| compound | space group | case | functional | remark | result |
|---|---|---|---|---|---|
| Si | Fd-3m | Se on Si's site at the 90° Shockley partial, Burgers vector 1/6⟨112⟩, line along ⟨110⟩, glide plane (111), core structure: glide set, with the double-period reconstruction, one defect per 15.4 Å of line | HSE06 on r²SCAN geometries | the same calculation in r2SCAN missed its lab check | defect–dislocation binding energy at midgap E_F, q = 0 at the core and q = +1 in the bulk, positive for attraction 0.85 eV; binding energy to the dislocation in charge state +2 (positive = attractive) 0.34 eV; binding energy to the dislocation in charge state +1 (positive = attractive) 0.69 eV; binding energy to the dislocation in charge state 0 (positive = attractive) 1.19 eV |
| aluminium nitride | P63mc | interstitial Mg at the threading screw (c-type) dislocation, [0001] Burgers vector, [0001] line, energetically preferred core among those found, defect–defect distance along the line 10.0 Å | dielectric-dependent r²SCAN hybrid on r²SCAN geometries | the same calculation in r2SCAN missed its lab check in Si; the core shifts or is rebuilt, so it depends on the defects' spacing | defect–dislocation binding energy at midgap E_F, q = 0 at the core and q = +2 in the bulk, positive for attraction 6.10 eV |
| GaP | F-43m | Mg on Ga's site at the P core of the 30° Shockley partial, Burgers vector 1/6⟨112⟩, line along ⟨110⟩, glide plane (111), core structure: glide set, with its core atoms paired along the line, one defect per 15.4 Å of line | HSE06 on r²SCAN geometries | the same calculation in r2SCAN missed its lab check in Si; includes the potential of a charged line, which depends on the cell | binding energy to the dislocation in charge state -1 (positive = attractive) 0.69 eV |
| gallium monoarsenide | F-43m | O in an interstitial site at the Ga core of the perfect 60° dislocation, Burgers vector 1/2⟨110⟩, line along ⟨110⟩, glide plane (111), core structure: glide set, with a 5/7 ring and a single period, one defect per 16.0 Å of line | HSE06 on r²SCAN geometries | the same calculation in r2SCAN missed its lab check in Si | segregation energy to the dislocation with E_F at VBM + 0.17 eV, sign chosen so that positive means attraction 2.27 eV; segregation energy to the dislocation with E_F at VBM + 1.08 eV, sign chosen so that positive means attraction 2.27 eV |
| SiC | P63mc | interstitial B at the Si core of the basal 30° Shockley partial, 4H polytype, Burgers vector 1/3⟨1-100⟩, line along ⟨11-20⟩, glide plane (0001), core structure: glide set, with its core atoms paired along the line, one defect per 12.3 Å of line | HSE06 on r²SCAN geometries | the same calculation in r2SCAN missed its lab check in Si | binding energy to the dislocation in charge state +1 (positive = attractive) 2.33 eV; binding energy to the dislocation in charge state -1 (positive = attractive) 2.71 eV |
| indium monophosphide | F-43m | F interstitial at the In-core 90° Shockley partial dislocation, Burgers vector 1/6⟨112⟩, line along ⟨110⟩, glide plane (111), core structure: glide set, with the double-period reconstruction, one defect per 16.7 Å of line | HSE06 on r²SCAN geometries | the same calculation in r2SCAN missed its lab check in Si; includes the potential of a charged line, which depends on the cell | E_b to the dislocation, attraction positive, E_F − E_VBM = 64% of E_g, q = +1 at the core and -1 in the bulk 1.50 eV; binding energy to the dislocation in charge state +1 (positive = attractive) 2.47 eV |
| germanium | Fd-3m | Pd_i at the 30° Shockley partial, Burgers vector 1/6⟨112⟩, line along ⟨110⟩, glide plane (111), core structure: glide set, with its core atoms paired along the line, one defect per 16.1 Å of line | HSE06 on r²SCAN geometries | the same calculation in r2SCAN missed its lab check in Si; an electronic state is unsure | segregation energy to the dislocation with E_F at VBM + 0.11 eV, sign chosen so that positive means attraction 0.74 eV; segregation energy to the dislocation with E_F at VBM + 0.61 eV, sign chosen so that positive means attraction 0.74 eV |
| gallium mononitride | P63mc | Li_Ga at an (a+c)-type threading mixed dislocation, b = 1/3⟨11-23⟩, line direction [0001], slip plane (1-100), lowest-energy core found, one defect every 10.4 Å along the line | DFT-r2SCAN | this method missed its lab check in Si; may not be converged with the cell's size; the clean core glided as it trapped holes | segregation energy to the dislocation with E_F at VBM + 0.5 eV, sign chosen so that positive means attraction 3.63 eV; segregation energy to the dislocation with E_F at VBM + 1.99 eV, sign chosen so that positive means attraction 1.85 eV |
| cobalt metal | P63/mmc | substitutional Y solute on the Co site at the core of a basal-slip ⟨a⟩ edge dislocation, b = 1/3⟨11-20⟩, ξ ∥ ⟨1-100⟩, gliding on (0001), periodic images of the defect 8.7 Å apart along the line | r²SCAN on RPBE geometries | this method missed its lab check in other metals; this method wrongly puts fcc cobalt below hcp | binding energy to the dislocation (positive = attractive) 1.15 eV |
| carbon | Fd-3m | silicon replacing carbon at the Shockley partial of 90° character, Burgers vector 1/6⟨112⟩, line along ⟨110⟩, glide plane (111), core structure: glide set, with the double-period reconstruction, one defect per 10.1 Å of line | DFT-r2SCAN | this method missed its lab check in Si | binding energy to the dislocation in charge state 0 (positive = attractive) 2.62 eV |
| aluminium arsenide | F-43m | V_Al defect at the 90° Shockley partial with Al core, Burgers vector 1/6⟨112⟩, line along ⟨110⟩, glide plane (111), core structure: glide set, with the double-period reconstruction, one defect per 16.1 Å of line | DFT-r2SCAN | this method missed its lab check in Si; includes the potential of a charged line, which depends on the cell | segregation energy to the dislocation with E_F at VBM + 0.78 eV, sign chosen so that positive means attraction 3.58 eV; segregation energy to the dislocation with E_F at VBM + 1.29 eV, sign chosen so that positive means attraction 2.02 eV |
| elemental rhodium | Fm-3m | Rh-site Ge impurity at the edge dislocation (b = 1/2⟨110⟩), dislocation with b = 1/2⟨110⟩ lying along ⟨112⟩ in the (111) slip plane, defect–image distance 9.3 Å along the line | DFT-PBEsol | the same calculation in r2SCAN missed its lab check in other metals | binding energy to the dislocation (positive = attractive) 0.47 eV |
| W | Im-3m | Ni on W's site at the ⟨100⟩ edge dislocation, Burgers vector ⟨100⟩, line along ⟨011⟩, glide plane (011), one defect per 8.9 Å of line | RPBE on PBEsol geometries | the same calculation in r2SCAN missed its lab check | binding energy to the dislocation (positive = attractive) 2.31 eV |
| elemental tantalum | Im-3m | Ta-site Ar impurity at the edge dislocation (b = 1/2⟨111⟩), dislocation with b = 1/2⟨111⟩ lying along ⟨112⟩ in the (110) slip plane, defect–image distance 8.0 Å along the line | r²SCAN on PBEsol geometries | this method missed its lab check | binding energy to the dislocation (positive = attractive) 1.17 eV |
| columbium | Im-3m | Nb-site Rh impurity at the edge dislocation (b = 1/2⟨111⟩), dislocation with b = 1/2⟨111⟩ lying along ⟨112⟩ in the (110) slip plane, defect–image distance 8.0 Å along the line | RPBE on PBEsol geometries | the same calculation in r2SCAN missed its lab check in other metals | binding energy to the dislocation (positive = attractive) 0.18 eV |
| metallic silver | Fm-3m | N_i at the pure edge dislocation, b = (1/2)⟨110⟩,, dislocation with b = 1/2⟨110⟩ lying along ⟨112⟩ in the (111) slip plane, defect–image distance 9.9 Å along the line | DFT-PBEsol | the same calculation in r2SCAN missed its lab check | binding energy to the dislocation (positive = attractive) 0.34 eV |